Computed values

- amorphous Al2O3 capped with amorphous HfO2, O atom (bonded to 3 Hf at 2.03 to 2.12 Å; 2.8 Å from the defect's centre; 5.8 Å into the amorphous HfO2 from the other interface) at interstitial H (charge -1; 4.2 Å into the amorphous HfO2 from the interface) in a stack: r2SCAN ΔSCF on HSE06 geometries (remark: atoms' shifts narrowly missed their lab check; one small model of the interface; includes a wider rearrangement of the stack) core-level shift (CLS) of O 1s from its mean binding energy inside the pristine (defect-free) amorphous HfO2 -0.28 eV
- non-crystalline In2O3, O atom (of a hydroxyl; neighbours In at 2.27 Å (which has 5 O), In at 2.30 Å (4 O), In at 2.31 Å (5 O); H at 0.985 Å; 0.99 Å from the defect) at an O vacancy holding two H (charge +2; as one H on metal and a hydroxyl; the missing O was bonded to 3 In; nearest metals In at 2.2 Å, In at 2.3 Å, In at 2.4 Å, In at 3.2 Å and In at 3.2 Å): LAK ΔSCF on r2SCAN geometries (remark: a learned potential made the glass; without the cell's charged background, about 0.2 eV higher per unit of positive charge) O 1s BE shift vs. mean O BE of the defect-free film 1.72 eV
- amorphous HfO2 on amorphous InGaZnO4, O atom (bonded to 1 Ga at 1.82 Å, 1 Hf at 2.01 Å and 1 In at 2.19 Å; 2.2 Å from the defect's centre; 0.9 Å into the amorphous InGaZnO4 from the interface) at an O vacancy (charge 0; 0.9 Å into the amorphous InGaZnO4 from the interface) in a stack: PBEsol ΔSCF on HSE06 geometries (remark: atoms' shifts narrowly missed their lab check; one small model of the interface) core-level shift (CLS) of O 1s from its mean binding energy inside the pristine (defect-free) amorphous InGaZnO4 -0.39 eV, O 1s ΔBE (initial-state part, ref. mean BE inside a-InGaZnO4 without the defect) -0.46 eV, core-hole screening part of the oxygen 1s XPS peak shift from the mean position inside the defect-free amorphous InGaZnO4 layer 0.07 eV
- W(110)/a-SiO2/W(110) stack with 1.8 extra O atoms per nm², O atom (bonded to 1 Si at 1.64 Å and 2 W at 2.05 to 2.24 Å; 2.1 Å from the defect's centre; 1.3 Å outside the electrode's outer plane) at a W vacancy (in the electrode's outer plane) in a stack: r2SCAN ΔSCF (remark: atoms' shifts narrowly missed their lab check; one small model of the interface; the stack has a lower, rebuilt form) defect-induced shift in the O 1s binding energy of the same atom -0.45 eV
- hydroxylated h-La2O3(0001) with 10.0 OH nm⁻², surface O atom (bonded to 5 La; 3.3 Å below the adsorbate-free surface's top heavy atom) beside the adsorbed product of the step O-AlCl2* + H2O → O-AlCl(OH)* + HCl (earlier: AlCl3 monomer binds at O-H and loses Cl as HCl), coverage 0.83 per nm²: r2SCAN ΔSCF on r2SCAN+rVV10 geometries (remark: its lab check passed, but had no case like this; one of several forms of this termination; the surface is metastable, as it has a lower form; the substrate's O line converged slowly; the product may have lower forms; a little less sure, as it converged slowly) O 1s binding energy shift relative to the substrate peak -0.46 eV, final-state contribution to the O 1s core-level shift relative to the substrate peak -0.16 eV
- bare wurtzite ZnO(10-10) surface, O atom (in C3H7O; bonded to C, and to 2 Zn of the surface) of the adsorbed product of the step Ti(OiPr)4 → Ti(OiPr)3* + OiPr*, coverage 0.75 per nm²: HSE06 ΔSCF on r2SCAN+rVV10 geometries (remark: not checked against measurements; the product may have lower forms) oxygen 1s core-level binding-energy shift relative to O bonded to C and Ti in gaseous Ti(OiPr)4 -0.73 eV
- amorphous SiO2 with 4.1 OH per nm², O atom (in a molecule with no bond to the surface; bonded to C and Si; accepting an H bond from O; one of 2 alike) of intact adsorbed Si(nPr)(OMe)3, coverage 0.69 per nm²: r2SCAN ΔSCF on r2SCAN+rVV10 geometries (remark: not checked against measurements; one small patch, and a learned potential made the glass; the surface is metastable, as it has a lower form) core-level O 1s binding-energy shift (relative to O bonded to C and Si in gaseous Si(nPr)(OMe)3) 0.32 eV
- m-HfO2(001) on a-SiO2, O atom (bonded to 4 Hf at 2.07 to 2.35 Å; 2.6 Å from the defect's centre; 2.4 Å into the monoclinic HfO2 from the interface) at an O vacancy (charge +2; 3.5 Å into the monoclinic HfO2 from the interface) in a stack: HSE06 ΔSCF (remark: atoms' shifts narrowly missed their lab check; one small model of the interface; atoms move off their sites; the defect has rebonded away from its first site) defect-induced shift in the O 1s binding energy of the same atom 0.74 eV
- hydroxylated monoclinic HfO2(-111), with 2.3 terminal OH, 2.3 bridging OH and 2.3 H2O per nm², O atom (bonded to H and C, and to Hf of the surface; donating an H bond to O) of intact adsorbed iPrOH, coverage 0.76 per nm²: HSE06 ΔSCF on r2SCAN+rVV10 geometries (remark: not checked against measurements) core-level O 1s binding-energy shift relative to O bonded to H and C in gaseous iPrOH -0.45 eV
- bare monoclinic ZrO2(001), O atom (in C5H7O2; bonded to C, and to 2 Zr of the surface) of reacted acetylacetone (enol) (split into C5H7O2 (on Zr) and H (on O)), coverage 0.93 per nm²: PBEsol ΔSCF on r2SCAN+rVV10 geometries (remark: not checked against measurements; the surface is metastable, as it has a lower form; other products may be lower) core-level shift (CLS) of O 1s with respect to O bound to C in the free acetylacetone molecule 0.68 eV
- hydroxylated α-Al2O3(0001) termination with 15.3 μ-OH/nm², O atom (bonded to C and In; accepting an H bond from O; one of 6 alike) of intact adsorbed In(acac)3, coverage 0.73 per nm²: r2SCAN ΔSCF on r2SCAN+rVV10 geometries (remark: not checked against measurements) core-level O 1s binding-energy shift (relative to O bonded to C and In in gaseous In(acac)3) -0.90 eV, initial-state part of the O 1s shift (relative to O bonded to C and In in gaseous In(acac)3) -0.10 eV, final-state (screening) part of the O 1s shift (relative to O bonded to C and In in gaseous In(acac)3) -0.80 eV
- Ga-Zn-O in the amorphous phase (Ga:Zn at. ratio 2:1), O atom (neighbours Ga at 1.83 Å (which has 4 O), Zn at 1.87 Å (3 O), Ga at 1.87 Å (5 O); 2.49 Å from the defect) at interstitial H (charge -1; as H on metal; nearest metals Ga at 1.6 Å, Zn at 1.9 Å, Ga at 3.0 Å, Ga at 3.3 Å and Ga at 3.6 Å): HSE06 ΔSCF on r2SCAN geometries (remark: not checked against measurements; a learned potential made the glass; usually not the lowest form at this charge; includes a lasting rearrangement of the glass; without the cell's charged background, about 0.2 eV higher per unit of positive charge) O 1s BE shift vs. mean O BE of the defect-free film -0.37 eV
- monoclinic HfO2(010) between TiN(001) electrodes with 3.7 more O per nm², O atom (bonded to 1 Ti at 1.87 Å and 2 Hf at 2.07 to 2.27 Å; 2.0 Å from the defect's centre; 2.1 Å into the monoclinic HfO2(010) from the electrode's outer plane) at a Ti vacancy (in the electrode's outer plane) in a stack: r2SCAN ΔSCF (remark: atoms' shifts narrowly missed their lab check; one small model of the interface; includes a wider rearrangement of the stack; atoms move off their sites) defect-induced shift in the O 1s binding energy of the same atom 0.49 eV
- Mo(110)/a-SiO2/Mo(110) stack with 1.8 extra O atoms per nm², O atom (bonded to 2 Si at 1.65 Å with an angle of 123°; 2.9 Å from the defect's centre; 3.3 Å into the amorphous SiO2 from the electrode's outer plane) at C on O's site (1.4 Å outside the electrode's outer plane) in a stack: r2SCAN ΔSCF (remark: atoms' shifts narrowly missed their lab check; one small model of the interface; the stack has a lower, rebuilt form; the shift's zero is unsure by a few tenths of an eV) ΔEB(O 1s) relative to the mean EB 3 to 5.5 Å from the metal in amorphous SiO2 without the defect -0.77 eV
- GaN(0001), with NH2 on three in four of the top Ga atoms and NH3 on the rest, O atom (in C2H3O2, which has no bond to the surface; bonded to C; accepting 2 H bonds from N; one of 2 alike) of reacted acetic acid (split into C2H3O2 (with no bond to the surface) and H (on N)), coverage 0.95 per nm²: PBEsol ΔSCF on r2SCAN+rVV10 geometries (remark: not checked against measurements; the slab has an unscreened polarization field; other products may be lower) O 1s XPS chemical shift referenced to the O atom bonded to C in the free AcOH molecule -3.39 eV
- HfO2 layer on the (001) surface of silicon, O atom (bonded to 2 Hf at 1.94 to 1.97 Å with an angle of 136°; 2.4 Å from the defect's centre; 7.0 Å into the amorphous HfO2 from the interface) at an O vacancy (charge 0; 5.3 Å into the amorphous HfO2 from the interface) in a stack: r2SCAN ΔSCF on HSE06 geometries (remark: atoms' shifts narrowly missed their lab check; one small model of the interface) defect-induced shift in the O 1s binding energy of the same atom -0.20 eV
- SiO2/Si0.5Ge0.5(001) strained to Si, O atom (bonded to 2 Si at 1.61 to 1.67 Å with an angle of 131°; 3.1 Å from the defect's centre; 1.5 Å into the amorphous SiO2 from the interface) at a Si dangling bond (backed by two Si and one Ge, a centre of the Pb family) (charge -1; 0.7 Å into the Si0.5Ge0.5 from the interface) in a stack: PBEsol ΔSCF on HSE06 geometries (remark: atoms' shifts narrowly missed their lab check; one small model of the interface; the alloy is an ordered stand-in) defect-induced shift in the O 1s binding energy of the same atom -0.56 eV, initial-state component of the O 1s CLS vs. the same atom in the defect-free cell -0.51 eV, core-hole screening contribution to the O 1s shift with respect to the same atom in the absence of the defect -0.05 eV
- bare W(110) surface, O atom (bonded to C, and to W of the surface; one of 2 alike) of intact adsorbed tricarbonyl(1,3-cyclohexadiene)ruthenium, coverage 0.88 per nm²: r2SCAN ΔSCF on r2SCAN+rVV10 geometries (remark: not checked against measurements; partly dissociated, with a bond stretched by over 18%) core-level O 1s binding-energy shift (relative to O bonded to C in gaseous Ru(chd)(CO)3, after adding the adsorbate-free surface's work function) -3.53 eV, initial-state part of the O 1s shift (relative to O bonded to C in gaseous Ru(chd)(CO)3, after adding the adsorbate-free surface's work function) -0.39 eV, final-state (screening) part of the O 1s shift (relative to O bonded to C in gaseous Ru(chd)(CO)3, after adding the adsorbate-free surface's work function) -3.14 eV
- Ga-Zn-O in the amorphous phase (Ga:Zn at. ratio 5:1), hydroxyl's O at interstitial H (charge -1; with two electrons trapped on metals): r2SCAN ΔSCF (remark: a learned potential made the glass; without the cell's charged background, about 0.2 eV higher per unit of positive charge; some sites may ionize in a larger cell; some sites aren't minima in HSE06; most sites include a lasting rearrangement of the glass) mean O 1s core-level binding-energy shift over 36 sites (relative to the O mean in the defect-free film) 0.78 eV, shift in O 1s core-electron binding energy (ΔCEBE) from the O average of the film without defects, minimum of 36 sites -0.14 eV, highest O 1s core-level shift among 36 sites, relative to the mean O 1s binding energy of the defect-free film 1.69 eV, O 1s BE shift vs. the defect-free film's O mean (average of the 20 sites with 2 Ga as bonded neighbors) 0.84 eV, O 1s core-level binding energy shift relative to the O average in the defect-free film, averaged over the 6 sites bonded to 2 Ga and 1 Zn 0.66 eV, O 1s core-level binding energy shift relative to the O average in the defect-free film, averaged over the 7 sites bonded to 1 Ga and 1 Zn 0.55 eV
- TaN(001)/a-SiO2/TaN(001) MIM structure with 4.0 added oxygen atoms per nm², O atom (bonded to 1 Si at 1.66 Å and 1 Ta at 1.92 Å with an angle of 141°; 2.7 Å from the defect's centre; 2.2 Å into the amorphous SiO2 from the electrode's outer plane) at interstitial N (2.0 Å into the amorphous SiO2 from the electrode's outer plane) in a stack: r2SCAN ΔSCF (remark: atoms' shifts narrowly missed their lab check; one small model of the interface; atoms move off their sites) defect-induced shift in the O 1s binding energy of the same atom -1.86 eV
- amorphous phase of In-Ga-Zn-O with 1:3:6 cation stoichiometry, O atom (neighbours Ga at 1.82 Å (which has 4 O), Ga at 1.85 Å (4 O), Zn at 2.16 Å (3 O); 2.55 Å from the defect) at an O vacancy holding one H (charge -1; as H on metal; the missing O was bonded to 4 Zn; nearest metals Zn at 1.6 Å, Zn at 1.8 Å, Zn at 1.8 Å, Zn at 2.3 Å and Zn at 3.1 Å): r2SCAN ΔSCF (remark: not checked against measurements; a learned potential made the glass; metals trap two of the electrons, and in HSE06 such forms are almost never as stable as charge +1; without the cell's charged background, about 0.2 eV higher per unit of positive charge) O 1s BE shift vs. mean O BE of the defect-free film 0.05 eV
- cubic Sc2O3 in Ia-3, scandium vacancy defect next to a substitutional zirconium impurity at the scandium site, charge -2, on the Sc site with 6 O at 2.12 Å and the Sc site with 6 O at 2.08 to 2.16 Å, atom: O with 2 Sc at 2.02 to 2.03 Å and 1 Zr at 2.06 Å, 2.1 Å from the defect: HSE06 ΔSCF on r2SCAN geometries (remark: such values missed their lab check) O 1s BE shift vs. pristine crystal -0.78 eV
- β-Ga2O3 in C2/m, Pt on Ga's site, charge -1, on the Ga site with 6 O at 1.94 to 2.07 Å, atom: O with 2 Ga at 1.79 to 1.86 Å, 2.7 Å from the defect: PBEsol ΔSCF on r2SCAN geometries (remark: such values missed their lab check) ΔEB(O 1s) relative to the same site in the perfect lattice -1.64 eV, O 1s BE shift referenced to the mean over O sites in the pristine host -1.86 eV
- amorphous phase of In-Ga-Zn-O with 10:1:1 cation stoichiometry, O atom (neighbours In at 2.13 Å (which has 5 O), In at 2.14 Å (5 O), In at 2.29 Å (5 O), In at 2.29 Å (5 O); 2.79 Å from the defect) at an O vacancy (charge +2; the missing O was bonded to 3 In and 1 Zn; nearest metals In at 2.0 Å, Zn at 2.2 Å, In at 2.2 Å, In at 2.9 Å and Zn at 3.1 Å): r2SCAN ΔSCF (remark: not checked against measurements; a learned potential made the glass; includes a lasting rearrangement of the glass; without the cell's charged background, about 0.2 eV higher per unit of positive charge) O 1s BE shift vs. mean O BE of the defect-free film 0.65 eV
- amorphous InGa3Zn2O8 capped with amorphous Al2O3, O atom (bonded to 1 H at 0.99 Å, 1 Al at 1.83 Å and 1 Ga at 1.96 Å; bonded to the added H; at the interface) at an O vacancy with added 2 H (charge +4; 0.7 Å into the amorphous InGa3Zn2O8 from the interface) in a stack: PBEsol ΔSCF on HSE06 geometries (remark: atoms' shifts narrowly missed their lab check; one small model of the interface; includes a wider rearrangement of the stack; the passivant doesn't stay bonded at the defect) core-level O 1s binding-energy shift (relative to the mean line inside the atom's own layer without the defect) 2.41 eV, initial-state part of the O 1s shift (relative to the mean line inside the atom's own layer without the defect) 1.33 eV, final-state (screening) part of the O 1s shift (relative to the mean line inside the atom's own layer without the defect) 1.08 eV
- amorphous phase of In-Ga-Zn-O with 3:1:1 cation stoichiometry, O atom (neighbours In at 2.14 Å (which has 4 O), In at 2.14 Å (4 O), In at 2.17 Å (6 O), Zn at 2.19 Å (4 O); 1.96 Å from the defect) at an O vacancy holding one H (charge -1; as H on metal; the missing O was bonded to 3 In and 1 Zn; nearest metals In at 2.0 Å, Zn at 2.2 Å, In at 2.3 Å, In at 2.3 Å and Ga at 3.0 Å): HSE06 ΔSCF on r2SCAN geometries (remark: not checked against measurements; a learned potential made the glass; it may ionize in a larger cell; metals trap two of the electrons, and in HSE06 such forms are almost never as stable as charge +1; includes a lasting rearrangement of the glass; without the cell's charged background, about 0.2 eV higher per unit of positive charge) O 1s BE shift vs. mean O BE of the defect-free film -0.35 eV
- Si4O5N2 layer on the (001) surface of silicon, O atom (bonded to 2 Si at 1.62 Å with an angle of 175°; 4.9 Å from the defect's centre; 0.5 Å into the amorphous Si4O5N2 from the interface) at an O vacancy (charge 0; 4.7 Å into the amorphous Si4O5N2 from the interface) in a stack: PBEsol ΔSCF on HSE06 geometries (remark: atoms' shifts narrowly missed their lab check; one small model of the interface) core-level shift (CLS) of O 1s from its mean binding energy inside the pristine (defect-free) amorphous Si4O5N2 -0.69 eV, O 1s ΔBE (initial-state part, ref. mean BE inside a-Si4O5N2 without the defect) -0.02 eV, core-hole screening part of the oxygen 1s XPS peak shift from the mean position inside the defect-free amorphous Si4O5N2 layer -0.67 eV
- bare Al(111) surface, O atom (in C6MoO5; bonded to C; one of 5 alike) of reacted Mo(CO)6 (split into C6MoO5 (on Al) and O (on Al)), coverage 0.91 per nm²: RPBE ΔSCF on r2SCAN+rVV10 geometries (remark: not checked against measurements; other products may be lower) O 1s XPS chemical shift (work function of the adsorbate-free surface added) from O bound to C in gas-phase molybdenum hexacarbonyl -2.90 eV
- amorphous phase of In-Ga-Zn-O with 1:3:2 cation stoichiometry, O atom (neighbours Ga at 1.79 Å (which has 4 O), Ga at 1.96 Å (5 O), In at 2.33 Å (4 O); 3.23 Å from the defect) at an O vacancy with one H 2.5 Å away (charge -1; as H on metal; the missing O was bonded to 2 In, 1 Ga and 1 Zn; the metals nearest to the vacant site are In at 1.8 Å, In at 1.9 Å, Ga at 2.3 Å, Zn at 2.5 Å and Zn at 3.7 Å): r2SCAN ΔSCF (remark: not checked against measurements; a learned potential made the glass; metals trap two of the electrons, and in HSE06 such forms are almost never as stable as charge +1; without the cell's charged background, about 0.2 eV higher per unit of positive charge) O 1s BE shift vs. mean O BE of the defect-free film -0.49 eV
- HfZrO4 in Pc, La on Zr's site next to N on O's site, polar orthorhombic phase, Hf and Zr in alternate (001) planes, charge +2, on the O site with 2 Hf at 2.04 to 2.13 Å and 1 Zr at 2.17 Å, atom: O with 1 N at 1.48 Å, 2 Hf at 2.11 to 2.78 Å and 1 Zr at 2.35 Å, 1.5 Å from the defect: PBEsol ΔSCF on r2SCAN geometries (remark: such values missed their lab check) ΔEB(O 1s) relative to the same site in the perfect lattice 2.57 eV, O 1s BE shift referenced to the mean over O sites in the pristine host 2.34 eV
- 4H-SiC with SiO2 films on its polar faces, O atom (bonded to 2 Si at 1.60 to 1.70 Å with an angle of 155°; 3.1 Å from the defect's centre; 1.0 Å into the amorphous SiO2 from the interface at the Si face (0001) of 4H-SiC) at an O vacancy with added F (charge -1; 0.8 Å into the amorphous SiO2 from the interface at the Si face (0001) of 4H-SiC) in a stack: HSE06 ΔSCF (remark: atoms' shifts narrowly missed their lab check; one small model of the interface; the passivant doesn't stay bonded at the defect) core-level shift (CLS) of O 1s from its mean binding energy inside the pristine (defect-free) amorphous SiO2 -1.74 eV
- amorphous InGaZnO4 capped with amorphous SiO2, O atom (bonded to 1 H at 0.97 Å, 1 Ga at 1.89 Å and 1 In at 2.22 Å; bonded to the added H; 6.3 Å into the amorphous InGaZnO4 from the interface) at C on O's site with added H (charge +7; 4.5 Å into the amorphous InGaZnO4 from the interface) in a stack: r2SCAN ΔSCF on HSE06 geometries (remark: atoms' shifts narrowly missed their lab check; one small model of the interface; includes a wider rearrangement of the stack; an unsure alignment; atoms move off their sites) core-level shift (CLS) of O 1s from its mean binding energy inside the pristine (defect-free) amorphous InGaZnO4 1.99 eV